DFT results

formula, symmetry, system, method, remark, result
Pb3S2I2, -, "(110)-oriented film, about 12 Å thick (on the ordered crystal's own axes), with Sr for the outermost Pb", HSEsol, -, E_vac − E_VBM 6.1 eV
Y2InN (0 0 1), Cmcm, 12.0 Å film, PET-MAD-S 1.6 (machine-learned potential), -, surface energy 1.0 J m-2
SnSi3CGe3 (0 1 0), Amm2, 12.3 Å film, HSE, doubtful: it includes the strain energy of another functional's geometry, surface energy 0.5 J m-2
Ni2AuCu (1 1 0), P4mm, 7.7 Å film, BEEF-vdW, -, D(E) averaged from about 0.2 eV below to about 0.2 eV above EF 1.114 states/eV per atom; spin polarization P close to the Fermi level -63.70 %; maximum atom-resolved spin moment 0.592 μB
ScZrTe (1 0 1), P4/nmm, 10.9 Å film, GGA-PBEsol, -, D(E) averaged from about 0.2 eV below to about 0.2 eV above EF 1.164 states/eV per atom
ZnAl5S8, F-43m, "Se on the S site (next to 3 Al and 1 Zn), 1 in 32", WC, doubtful: it includes the strain energy of another functional's geometry, substitutional energy 0.7 eV
Ca2Pt4Zn3Sn, P-4m2, -, HSE, -, D(E) averaged from about 0.4 eV below to about 0.4 eV above EF 0.303 states/eV per atom
CsICl6, R-3m, "Se on the Cl site, 1 in 24", GGA-PBEsol, -, total magnetic moment per cell 1 μB; maximum atom-resolved spin moment 0.347 μB
CoPt4Pd, P4/mmm, "(110) surface, 3.8 Å film", r²SCAN, -, magnetic moment 0.7 μB per atom
B2 PdCu, Pm-3m, "Bi on the Pd site, 1 in 16", HSE, -, substitutional energy -0.2 eV
Ca2MgAu, P4/mmm, "neutral Mg monovacancy, 32-atom cell, from the pure elements", PET-OMAD-S (machine-learned potential), -, energy of formation 0.6 eV
Ba3InS4Cl, I4/mcm, "neutral S vacancy, 36-atom cell", r²SCAN, -, maximum host-atom displacement Δr_max 0.691 Å
InGa3AlN5, Imm2, "neutral Al vacancy, 50-atom cell", r²SCAN, -, mean outward relaxation of the nearest neighbours around the defect 0.324 Å; maximum host-atom displacement Δr_max 0.337 Å
Nb2W2S7Te, P3m1, "Ta on the W site (site 2 of 2), 1 in 6", r2SCAN+D3(BJ), -, substitutional energy -1.2 eV
U3Ga5, Cmmm, "Ge on the Ga site (site 2 of 3), 5% Ge", HSE, -, D(E) averaged from about 0.4 eV below to about 0.4 eV above EF 0.785 states/eV per atom
Sn2MnTe4, C2/m, -, GGA-PBEsol, -, shortest interatomic distance d_min 2.711 Å
BSF, P21/m, "neutral B vacancy, 24-atom cell", LDA, doubtful, total magnetic moment per cell 0.332 μB; maximum atom-resolved spin moment 0.077 μB
HfPtGe, P31m, "neutral H in an interstitial position, 27-atom cell, from the pure elements", vdW-DF, doubtful: it includes the strain energy of another functional's geometry, energy of formation 0.6 eV
La3B2N4, -, "(100)-oriented film, about 7 Å thick, with Ce for the outermost La", PBEsol+D3(BJ), -, D(E) averaged from about 0.2 eV below to about 0.2 eV above EF 0.690 states/eV per atom; spin polarization P close to the Fermi level 52.12 %; maximum atom-resolved spin moment 0.319 μB
SrMgPt2Sn, I-4m2, "neutral Mg-on-Pt antisite, 25-atom cell", GGA-PBEsol, -, D(E) averaged from about 0.4 eV below to about 0.4 eV above EF 0.477 states/eV per atom
C15 TaV2, -, "Nb on the Ta site, 1 in 8", r²SCAN, -, length of lattice vector a 7.105 Å; mean distance between the dopant and its 16 nearest neighbours 2.987 Å; change in average atomic volume 0.122 %
TiTaGe, I4/mmm, -, r²SCAN, -, formation energy -0.5 eV per atom
TiAlN, I-4m2, "neutral Ti-on-Al antisite, 30-atom cell", GGA-PBEsol, "doubtful: the average over energy may be far from the value at the Fermi level itself, and can even change the other way", D(E) averaged from about 0.4 eV below to about 0.4 eV above EF 0.554 states/eV per atom
LaSn2Sb, P4/mmm, "Cd substituting for Sb, 1 in 8", HSE, -, substitutional energy 0.2 eV
Ba3Au (1 1 0), Cmcm, 12.6 Å film, r2SCAN+rVV10, -, D(E) averaged from about 0.2 eV below to about 0.2 eV above EF 1.247 states/eV per atom
Sr2Au3AgGa4, P-4m2, "neutral Au vacancy (5-fold site), 30-atom cell", GGA-PBEsol, -, D(E) averaged from about 0.4 eV below to about 0.4 eV above EF 0.463 states/eV per atom
D0c Pt3Al, -, "Bi on the Al site, 1 in 8", r2SCAN+SOC, -, D(E) averaged from about 0.4 eV below to about 0.4 eV above EF 0.488 states/eV per atom
ZrSn2S3Se3, P3m1, -, r2SCAN+D3(BJ), -, length of lattice vector a 3.744 Å; unit-cell edge length c 18.23 Å
ordered Ga0.5Al0.5P (1 0 0), C2/m, 6.4 Å film, TASK, -, E_vac − E_VBM 5.8 eV
dititanium carbide, Pnma, -, r²SCAN, -, calculated energy band gap 0.0 eV
Ba8AuIn2 (0 0 1), C2/m, 7.6 Å film, HSE12s, -, D(E) averaged from about 0.2 eV below to about 0.2 eV above EF 1.020 states/eV per atom
Co5Ag3, P1, -, optPBE-vdW, -, D(E) averaged from about 0.4 eV below to about 0.4 eV above EF 1.118 states/eV per atom; spin polarization P close to the Fermi level -72.55 %; maximum atom-resolved spin moment 1.683 μB